Computed values

r²SCAN+D3(BJ) run on Cu6TaNbSe8 (space group I-4m2), P substituting for Se (next to 3 Cu and 1 Ta), 1 in 16 (remark: doubtful: it includes the strain energy of another functional's geometry) finished: substitutional energy = 1.56 eV
PBEsol run on ZrMn₆GaGe₅ (space group #187), silicon-for-germanium substitution (Si_Ge) (site 4 of 4), 1 out of 15 finished: substitutional energy = -0.20 eV
rVV10 run on ZrSn₃S₅Te₃ (space group #156), arsenic-for-sulfur substitution (As_S) (site 1 of 5), 1 out of 15 finished: substitutional energy = 0.95 eV
r2SCAN run on MgLaPd₂Ga (space group #119), lead-for-gallium substitution (Pb_Ga), 1 out of 5 finished: substitutional energy = 0.55 eV
r2SCAN run on Mg₃V₂O₈ (space group #64), iridium-for-vanadium substitution (Ir_V), 1 out of 4 finished: substitutional energy = 9.02 eV
PBEsol run on La8As3Se5 (space group R-3m), Br substituting for Se (site 1 of 3), 1 in 10 finished: substitutional energy = 0.92 eV
PBEsol run on Nb₄IrPd₃Si₄ (space group #6), molybdenum-for-niobium substitution (Mo_Nb) (site 3 of 4), 1 out of 8 finished: substitutional energy = 0.97 eV
r2SCAN run on Sr₂Pd₄ZnSi₃ (space group #115), bismuth-for-silicon substitution (Bi_Si) (4-fold site), 1 out of 12 finished: substitutional energy = 0.26 eV
PET-MAD-S 1.6 (machine-learned potential) run on Zn8S3Te5 (space group Pm), Al substituting for Zn (site 6 of 8), 1 in 16 finished: substitutional energy = 0.15 eV
PBEsol run on VPtSe₄, niobium-for-vanadium substitution (Nb_V) in a sheet, 1 out of 6 finished: substitutional energy = -0.27 eV
PET-MAD-S 1.6 (machine-learned potential) run on YRuSn3 (space group I4mm), Ta substituting for Y, 1 in 5 finished: substitutional energy = 4.56 eV
r2SCAN run on ordered Hf₀.₈₇₅Ti₀.₁₂₅C (space group #12), niobium-for-hafnium substitution (Nb_Hf) (site 4 of 4), 1 out of 14 finished: substitutional energy = 0.55 eV